MoTiTe4, two-dimensional structure by r2SCAN+SOC => electron work function 4.89 eV
WTe2, sheet by PBE => electron work function 4.28 eV